{"formula": "gaseous BClI", "case": "name: chloroiodoboron", "xc": "CCSD(T)//ωB97X-D3(BJ)", "adiabatic ionization potential [eV]": 7.02}
{"formula": "gaseous PtCl2(CO)", "case": "name: carbonyldichloroplatinum", "xc": "B2GP-PLYP-D3(BJ)//ωB97X-D3(BJ)", "remark": "not checked against measurements", "vertical ionization energy [eV]": 9.86, "adiabatic ionization potential [eV]": 9.78, "vertical EA [eV]": 2.51, "adiabatic electron affinity [eV]": 3.21, "vertical detachment energy of the anion [eV]": 3.74}
{"formula": "wurtzite cadmium monosulfide", "case": "Hf substitutional on Cd", "xc": "DD-RSH-CAM + a hydrogenic model with r²SCAN's band mass", "remark": "spin-orbit coupling matters here, and is left out; not converged with the cell's size; less sure for a partly filled d or f shell", "ε(2+/1+) − Ev [eV]": 2.69, "Ec − ε(2+/1+) [eV]": 0.12, "ε(1+/0) − Ev [eV]": 2.78, "Ec − ε(1+/0) [eV]": 0.03}
{"formula": "Hf-doped wurtzite Al0.67Sc0.33N with Hf on 6.25% of cation sites and charge-compensating vacancies on 2.08% of cation sites", "case": "stress-free, one quasi-random Al28Sc16Hf3N48 cell, lowest unconstrained path found for polarization reversal in 48 formula units", "xc": "r²SCAN+rVV10", "saddle-point volume per cation site [Å3]": 22.53, "c/a ratio in the transition-state geometry": 1.278, "calculated bandgap (at the transition state) [eV]": 1.88}
{"formula": "zinc-blende Si0.5Ge0.5", "sg": "F-43m, #216", "case": "Ga substitutional on Si complexed with a vacant Si site, an ordered alloy, net spin 0 μB at charge -1 and 1 μB at charge -2", "xc": "DFT (r2SCAN)", "remark": "the same atoms are lower as another defect; the spin is unsure; the pair isn't bound at some charges; this method missed its lab check", "ε(1-/2-) − Ev [eV]": 0.51, "Ec − ε(1-/2-) [eV]": 0.26}
{"formula": "pristine TiN(100) surface", "case": "reaction ZnEt2 → ZnEt* + Et* (dissociative adsorption), 1.16 nm² cell", "xc": "RPBE//r²SCAN+rVV10", "remark": "r2SCAN+rVV10 missed its lab check on barriers", "activation energy with respect to the adsorbed reactant [eV]": 1.10, "ETS relative to separated reactants [eV]": 1.44, "reverse barrier height Eb,rev [eV]": 0.31, "effective energy barrier (largest climb from any state to any later state on the path) [eV]": 1.44}
{"formula": "3C-carborundum", "sg": "F-43m, #216", "case": "Pb substitutional on C, neutral, 1e20 defects/cm³", "xc": "HSE06 (partly with r²SCAN force constants) + T-matrix and Boltzmann transport", "remark": "the same calculation in r2SCAN missed its lab check", "average phonon-defect scattering rate at 2 THz due to the mass difference only [ns⁻¹]": 5.5, "average phonon-defect scattering rate at 3 THz due to the mass difference only [ns⁻¹]": 86, "average phonon-defect scattering rate at 4 THz due to the mass difference only [ns⁻¹]": 920, "average phonon-defect scattering rate at 6 THz due to the mass difference only [ns⁻¹]": 120, "average phonon-defect scattering rate at 8 THz due to the mass difference only [ns⁻¹]": 65, "average phonon-defect scattering rate at 12 THz due to the mass difference only [ns⁻¹]": 79}
{"formula": "gas-phase reaction SiF3(OPh) → SiF3 + OPh", "xc": "CCSD(T)//PBE0-D3(BJ)", "remark": "not checked against measurements", "reaction enthalpy for bond cleavage at 298 K [kJ mol⁻¹]": 449.8}
{"formula": "low-density a-InGaZnO4 (ρ = 4.75 g/cm³)", "case": "O atom (bonded to 1 In, 1 Ga and 1 Zn; 3.21 Å from the defect) at interstitial H (charge -1; as a hydroxyl; nearest metals Zn at 2.6 Å, In at 2.7 Å, Ga at 2.7 Å, Zn at 2.8 Å and Ga at 2.9 Å)", "xc": "DFT (r2SCAN)", "remark": "not checked against measurements; a learned potential made the glass; metals trap two of the electrons, and in HSE06 such forms are almost never as stable as charge +1; includes a lasting rearrangement of the glass; without the cell's charged background, about 0.2 eV higher per unit of positive charge; with the core hole its sign may differ", "initial-state chemical shift of the O 1s binding energy from its mean in the defect-free film [eV]": -0.62, "O 1s BE shift (initial state only, same atom, defective minus pristine) [eV]": -0.77}
{"formula": "amorphous Si3N4 surface with 4.3 NH2 nm⁻² and 4.3 NH nm⁻²", "case": "reaction N-H* + Ru(EtCp)(dmpd) → N-Ru(dmpd)* + EtCpH (Ru(EtCp)(dmpd) = (2,4-dimethylpentadienyl)(ethylcyclopentadienyl)ruthenium) at a full inhibitor layer of acetic acid (bound by AcOH + NH2* → C2H3O2* + NH3; 4.3 per nm²), 1.16 nm² cell", "xc": "r²SCAN+rVV10", "remark": "not checked against measurements; a spectator ligand has slipped on or left its metal; its edge-sharing tetrahedra may be unusually reactive; one patch of a glass that a learned potential made; the slab has a lower form", "ETS relative to the separated reactants [eV]": 2.49, "energy barrier with respect to the adsorbed state [eV]": 3.45, "transition-state energy difference between the inhibited and uninhibited surfaces (inhibited − uninhibited, each at its best site) [eV]": 1.40, "reaction energy from the separated reactants to the adsorbed products [eV]": 2.45}
{"formula": "non-crystalline In-Ga oxide of metal composition In:Ga = 1:2", "case": "O atom (bonded to 1 In and 3 Ga; 2.81 Å from the defect) at interstitial H (charge -1; as H on metal; nearest metals Ga at 1.5 Å, Ga at 2.2 Å, Ga at 2.8 Å, Ga at 3.1 Å and Ga at 3.7 Å)", "xc": "DFT (r2SCAN)", "remark": "not checked against measurements; a learned potential made the glass; usually not the lowest form at this charge; includes a lasting rearrangement of the glass; without the cell's charged background, about 0.2 eV higher per unit of positive charge; with the core hole its sign may differ", "initial-state chemical shift of the O 1s binding energy from its mean in the defect-free film [eV]": 0.10, "O 1s BE shift (initial state only, same atom, defective minus pristine) [eV]": 0.08}
{"formula": "Zr2Au", "sg": "I4/mmm, #139", "case": "r2SCAN structure", "xc": "HSE06 + Boltzmann transport with a constant mean free path", "remark": "the same calculation in r2SCAN missed its lab check; the lattice has imaginary phonons at 295 K in one or more functionals", "Hall carrier concentration nH at 295 K (from the magnitude of the mean RH) [×10²² cm⁻³]": 1.14, "Hall mobility at 295 K normalized to a 1 nm mean free path [cm²/(V s)]": 2.63}
{"formula": "gas-phase ligand exchange between Ti(CH3)Cl3 and Si2H6 to form TiHCl3 and CH3SiH2SiH3", "xc": "ωB97X-D3(BJ)", "molar reaction entropy ΔrS at T = 298 K and p = 1 bar [J/(mol K)]": 14.8, "reaction zero-point energy change ΔE_ZPE [kJ mol⁻¹]": 2.3}
{"formula": "Nb2Cl10(s)", "case": "molecular crystal, space group C2/m, 3 formula units per primitive cell", "xc": "r²SCAN+rVV10//rev-vdW-DF2", "remark": "the same calculation in rev-vdW-DF2 missed its lab check on differences between like compounds; melting and decomposition are ignored", "log10 vapour pressure (Pa) at 0 °C": -1.2, "log10 vapour pressure (Pa) at 25 °C": 0.2, "log10 vapour pressure (Pa) at 50 °C": 1.3, "log10 vapour pressure (Pa) at 100 °C": 3.1, "temperature giving 1 Torr saturation vapor pressure over the solid [K]": 344}
{"formula": "aluminium antimonide", "case": "Zn at an interstitial site", "xc": "r²SCAN+rVV10 with HSE06 band edges", "remark": "a lower state may be missing; such peaks were too low in GaN", "PL band maximum ħω_max for radiative capture of a CBM electron in charge state +1 [eV]": 1.06}
{"formula": "atomic iodine adsorbed on tetragonal WSi2(112) with Si termination", "xc": "detailed balance with unit sticking on r²SCAN+rVV10//rev-vdW-DF2", "remark": "the same calculation in rev-vdW-DF2 missed its lab check on binding energies", "base-10 logarithm of the desorption rate constant in s⁻¹ at 200 °C": -15.9, "base-10 logarithm of the desorption rate constant in s⁻¹ at 300 °C": -10.7, "base-10 logarithm of the desorption rate constant in s⁻¹ at 400 °C": -7.0}